Ga4BiAs3 (Amm2, no. 38) by r2SCAN+rVV10 → interband ε2 (0.5 eV) 1.5, interband ε2 (0.75 eV) 2.0, interband ε2 (1 eV) 2.4, interband ε2 (1.25 eV) 2.9, interband ε2 (1.5 eV) 4.2, interband ε2 (2 eV) 11
Y4RhAl (F-43m, no. 216) by r2SCAN → interband ε2 (0.5 eV) 88, interband ε2 (0.75 eV) 46, interband ε2 (1 eV) 40, interband ε2 (1.25 eV) 33, interband ε2 (1.5 eV) 21, interband ε2 (2 eV) 17
Ni2TiIn (P4/mmm, no. 123) by r2SCAN → interband ε2 (0.5 eV) 18, interband ε2 (0.75 eV) 32, interband ε2 (1 eV) 28, interband ε2 (1.25 eV) 21, interband ε2 (1.5 eV) 20, interband ε2 (2 eV) 19
Sr2Ag3Au (Fmmm, no. 69) by r2SCAN → interband ε2 (0.5 eV) 44, interband ε2 (0.75 eV) 16, interband ε2 (1 eV) 7.0, interband ε2 (1.25 eV) 9.4, interband ε2 (1.5 eV) 19, interband ε2 (2 eV) 11
TiFeCoNi (Pmmm) by r2SCAN → interband ε2 (0.5 eV) 24, interband ε2 (0.75 eV) 19, interband ε2 (1 eV) 20, interband ε2 (1.25 eV) 24, interband ε2 (1.5 eV) 33, interband ε2 (2 eV) 41
ZnSc6S5 (C2/m) by r2SCAN → interband ε2 (0.5 eV) 33, interband ε2 (0.75 eV) 28, interband ε2 (1 eV) 27, interband ε2 (1.25 eV) 25, interband ε2 (1.5 eV) 20, interband ε2 (2 eV) 11
Sr2CoFeO6 (I4/mmm, no. 139) by r2SCAN+U → interband ε2 (0.5 eV) 23, interband ε2 (0.75 eV) 16, interband ε2 (1 eV) 13, interband ε2 (1.25 eV) 13, interband ε2 (1.5 eV) 7.9, interband ε2 (2 eV) 9.9
Sr2CuIn3 (Cm, no. 8) by r2SCAN → interband ε2 (0.5 eV) 30, interband ε2 (0.75 eV) 32, interband ε2 (1 eV) 31, interband ε2 (1.25 eV) 22, interband ε2 (1.5 eV) 25, interband ε2 (2 eV) 24